We ran DFT-r2SCAN on SnPbGe2 (Pmc2_1, #26) and found that its d_max from Sn to its first coordination shell is 2.671 Å. When SnSi2 (Imma) (-2.25% biaxial strain in the (001) plane) is calculated with DFT-r2SCAN, the d_max from Sn to its first coordination shell is 2.756 Å and the lattice strain Δd/d0 of the (001) planes is 1.989 %. We ran DFT-HSE06 on orthorhombic SnS (Pnma, #62) (-3% biaxial strain in the (001) plane) and found that its d_max from Sn to its first coordination shell is 2.647 Å and its lattice strain Δd/d0 of the (001) planes is 4.807 %. We ran r2SCAN+rVV10 on Sn2PtS3Se3 (Cm, #8) (-1% biaxial strain in the (001) plane) and found that its d_max from Sn to its first coordination shell is 2.685 Å and its lattice strain Δd/d0 of the (001) planes is 1.204 %. We ran r2SCAN+D3(BJ) on TiSnS2Se2 (Pm) (at 4 GPa) and found that its d_max from Sn to its first coordination shell is 2.647 Å and its relative change in volume ΔV/V0 is -9.375 %. When Si4GeSn3 (Cm) (-2% uniaxial strain along [100]) is calculated with DFT-r2SCAN, the d_max from Sn to its first coordination shell is 2.725 Å and the mean transverse strain ε_trans is 0.436 %. When SnSiO4 (Cmmm) (-3% biaxial strain in the (001) plane) is calculated with DFT-r2SCAN, the d_max from Sn to its first coordination shell is 2.012 Å and the lattice strain Δd/d0 of the (001) planes is 2.208 %. When CdSnS2 (C2/m, #12) (-1.2% biaxial strain in the (001) plane) is calculated with DFT-r2SCAN, the d_max from Sn to its first coordination shell is 2.925 Å and the lattice strain Δd/d0 of the (001) planes is 1.089 %.